{"compound": "non-crystalline Al2O3 with 7.2 surface OH groups per square nanometer", "system": "reaction Mo(CO)6 → Mo(CO)5* + CO at a full inhibitor layer of ethanol (bound by EtOH + OH* → C2H5O* + H2O; 5.4 per nm²), lateral cell area 1.11 nm², under 10 Pa of gas", "method": "transition-state theory on r2SCAN+rVV10", "remark": "not checked against measurements; a higher saddle may lie on the way; a surface atom is drawn up, over an unknown barrier; an unconfirmed saddle; one patch of a glass that a learned potential made; the slab has a lower form; with estimated vibrations", "log10 of the prefactor of the reaction from the adsorbed state in s⁻¹ at 250 °C": 12.3, "decadic logarithm of the rate coefficient in s⁻¹ for reaction out of the adsorbed state at 250 °C": -15.8}
{"compound": "monoclinic P21/c Hf0.25Zr0.75O2 with 12.5% cation-site Y doping and 3.12% of O sites vacant for charge compensation", "system": "zero stress, one Zr21Hf7Y4O62 special quasirandom structure (SQS)", "method": "LDA", "mean static k value at fixed strain": 18.5, "smallest principal value of ε_r^S (static)": 16.0, "intermediate principal static κ at fixed strain": 18.9, "largest principal static relative permittivity ε^S": 20.6}
{"compound": "non-crystalline TiO2 with 4.1 surface OH groups per square nanometer", "system": "reaction C4H9S* → C4H8 + S* + H* at a full inhibitor layer of butanethiol (bound by BuSH + OH* → C4H9S* + H2O; 2.7 per nm²), supercell area of 1.46 nm²", "method": "optB88-vdW//r2SCAN+rVV10", "remark": "r2SCAN+rVV10 missed its lab check on layers' densities and losses; one patch of a glass that a learned potential made; other bonds change too", "energy of reaction to the adsorbed products [eV]": 1.17, "energy of reaction to the separated products [eV]": 1.96, "E_des of the gaseous product [eV]": 0.80}
{"compound": "amorphous Ta2O5 with 4.7 OH per nm²", "system": "reaction C6H6N* + H2 → aniline + H* at a full inhibitor layer of aniline (bound by aniline + OH* → C6H6N* + H2O; 3.9 per nm²), 1.27 nm² cell, gas at 10 Pa", "method": "transition-state theory on ωB97M-V//r2SCAN+rVV10", "remark": "r2SCAN+rVV10 missed its lab check on layers' densities and losses; one patch of a glass that a learned potential made; the slab has a lower form", "activation energy of the reaction from the adsorbed state, from the local Arrhenius slope at 250 °C [eV]": 1.54, "decadic logarithm of the rate coefficient in s⁻¹ for reaction out of the adsorbed state at 250 °C": -3.4, "log10 k_r (reverse reaction, k_r in s⁻¹) at 250 °C": 7.6, "activation energy from the local Arrhenius slope for gaseous product desorption at 250 °C [eV]": 0.81, "log10(k_des/s⁻¹) of the gaseous product at 250 °C": 10.4, "base-10 logarithm of the reactive sticking coefficient, 250 °C": -17.0}
{"compound": "Al(N(CH3)2)3Br* → Al(N(CH3)2)2Br* + N(CH3)2* on the Al-terminated Al3Ti(110) surface", "method": "harmonic transition-state theory on rev-vdW-DF2", "remark": "this method missed its lab check on barriers", "200 °C forward rate constant, log10(k/s⁻¹)": 8.8, "300 °C forward rate constant, log10(k/s⁻¹)": 9.6, "400 °C forward rate constant, log10(k/s⁻¹)": 10.1, "log10 of the backward rate constant in site⁻¹ s⁻¹ at 300 °C and unit coverages": 0.3}
{"compound": "dissociative electron attachment to gas-phase ZrF(OH) yielding F⁻ and Zr(OH)", "method": "PBE0-D3(BJ)//ωB97X-D3(BJ)", "remark": "not checked against measurements; a ground state's spin is unsure", "thermochemical threshold E_th(0 K) [eV]": 3.52}
{"compound": "amorphous indium gallium zinc oxide with an atomic ratio of In:Ga:Zn = 5:1:3", "system": "O atom (neighbours Zn at 2.01 Å (which has 4 O), In at 2.11 Å (5 O), In at 2.17 Å (7 O), In at 2.30 Å (6 O); 2.51 Å from the defect) at an O vacancy (charge +2; the missing O was bonded to 2 In and 1 Zn; nearest metals Zn at 2.0 Å, In at 2.4 Å, In at 2.5 Å, In at 3.4 Å and In at 3.5 Å), broadened by 1 eV, energy scale aligned to the experimental peak of ZnO", "method": "r2SCAN with half a core hole", "remark": "such values missed their lab check; a learned potential made the glass", "O K-edge absorption onset at a cross section of 0.25 Mb [eV]": 531.38, "center of gravity of the O K-edge absorption from 528 to 548 eV [eV]": 538.28, "X-ray absorption peak energy E_p (O K edge, 1st of 3 peaks) [eV]": 534.0, "O K-edge photoabsorption peak location (no. 2 of 3) [eV]": 539.1, "position of the 3rd of 3 oxygen K-edge X-ray absorption peaks [eV]": 545.0}
{"compound": "amorphous In-Ga-Zn oxide (In:Ga:Zn = 2:1:1)", "system": "Ga atom (bonded to 4 O; 2.76 Å from the defect) at an O vacancy (charge 0; the missing O was bonded to 2 Ga and 1 Zn; nearest metals Ga at 1.4 Å, Ga at 1.5 Å, Zn at 2.1 Å, Ga at 2.8 Å and Ga at 3.7 Å)", "method": "LAK on r2SCAN geometries", "remark": "such values missed their lab check; a learned potential made the glass", "NQCC C_Q for Ga-71 [MHz]": 15.5}
{"compound": "F atom transfer from adsorbed TaF5 to the Al-terminated Al3Ta(110) surface, leaving TaF4*", "method": "harmonic transition-state theory on optB88-vdW//rev-vdW-DF2", "remark": "the same calculation in rev-vdW-DF2 missed its lab check on barriers", "200 °C forward rate constant, log10(k/s⁻¹)": 11.7, "300 °C forward rate constant, log10(k/s⁻¹)": 11.9, "400 °C forward rate constant, log10(k/s⁻¹)": 12.1, "log10 of the backward rate constant in site⁻¹ s⁻¹ at 300 °C and unit coverages": 10.0, "log₁₀ of the surface reaction probability per collision from the gas phase at 300 °C": 0.0}
{"compound": "amorphous InGaZnO4 (a-InGaZnO4)", "system": "H atom (neighbours In at 1.78 Å (which has 3 O), In at 2.14 Å (5 O); nearest O at 2.66 and 2.81 Å) at an O vacancy holding two H (charge 0; as two H on metals; the missing O was bonded to 3 In and 1 Zn; nearest metals In at 2.1 Å, In at 2.3 Å, Zn at 2.3 Å, In at 2.4 Å and Zn at 2.9 Å)", "method": "LAK on r2SCAN geometries", "remark": "such values missed their lab check, which had only other elements; a learned potential made the glass; includes a lasting rearrangement of the glass", "²H quadrupole coupling constant C_Q [MHz]": 0.060, "electric-field-gradient (EFG) asymmetry η": 0.15}
{"compound": "non-crystalline SiO2 with 4.1 surface OH groups per square nanometer", "system": "MoO2Cl2 adsorbed on a full inhibitor layer of dichlorodimethylsilane (bound by SiMe2Cl2 + H* → SiC2H6Cl* + HCl; 2.8 per nm²), supercell area of 1.45 nm²", "method": "ωB97M-V//r2SCAN+rVV10", "remark": "not checked against measurements; one patch of a glass that a learned potential made; the slab has a lower form", "molecular adsorption energy, E(surface + molecule) − E(surface) − E(molecule) [eV]": -0.47}
{"compound": "gas-phase ligand exchange ZnCl2 + SiH3N(CH3)2 → Zn(N(CH3)2)Cl + SiH3Cl", "method": "ωB97M-V//ωB97X-D3(BJ)", "remark": "not checked against measurements", "ΔH of reaction at 298 K [kJ mol⁻¹]": 74.4, "ΔG_r at 1 bar and 100 °C [kJ mol⁻¹]": 72.0, "ΔG_r at 1 bar and 200 °C [kJ mol⁻¹]": 71.7, "ΔG_r at 1 bar and 300 °C [kJ mol⁻¹]": 71.5, "ΔG_r at 1 bar and 400 °C [kJ mol⁻¹]": 71.4}